Simulation summary

formula & symmetry & system & observed & functional & result \\
\hline
PtPdGeSi & Pm & - & - & GGA-PBE & cell volume per atom 16.1 Å³/atom \\
InBNP & P3m1 & keeping the GaBNP lattice & - & HSE & calculated E$_{g}$ (direct) 1.195 eV \\
TaOS & Cmmm & at 6 GPa & - & GGA-PBE & electronic DOS in a window of about ±0.2 eV centered on the Fermi energy 0.485 states/eV per atom \\
Fe2CoNi2 & I4mm & - & - & MEAM (force field) & Voigt–Reuss–Hill shear modulus 70.34 GPa; VRH-averaged elastic modulus E 187.6 GPa; C$_{11}$ 314.9 GPa; C$_{12}$ 93.33 GPa; C$_{13}$ 154.5 GPa; C$_{33}$ 253.7 GPa \\
Fe$_{2}$RuGa & Fm$\bar{3}$m & - & - & r²SCAN & net magnetization 1.63 μB/atom \\
RuPtGeSi & P21 & -2.25% biaxial strain in the (010) plane & - & MACE-MPA-0+D3(BJ) (machine-learned potential) & energy difference ΔE with respect to the unstrained lattice 10.11 meV per atom; mean in-plane stress σ$_{∥}$ (positive = tensile) -5.050 GPa \\
Ruddlesden-Popper Ba$_{2}$ZrO$_{4}$ & I4/mmm & - & - & GGA-PBE & ΔH$_{f}$ -3.09 eV atom⁻¹ \\
2H-SiC & P6$_{3}$mc & -2% axial strain in the [1$\bar{1}$00] direction & unstrained SiC (2H, P63mc): band gap 3.2 eV & GW (G0W0 from LDA) & calculated energy band gap 3.02 eV \\
Al$_{3}$PAs$_{2}$ & Imm2 & - & - & PET-OMat-S (machine-learned potential) & cell volume per atom 22.6 Å³/atom \\
hexagonal BN & - & (0001)-plane biaxial strain: -0.5% & - & rev-vdW-DF2 & electron effective mass m* 0.52 mₑ \\
CdZn$_{5}$S$_{6}$ & P3m1 & - & - & r²SCAN & cell volume per atom 20.5 Å³/atom \\
YSc2Al3N6 & Amm2 & - & - & PET-OMAD-S+D3(BJ) (machine-learned potential) & cell volume per atom 10.3 Å³/atom \\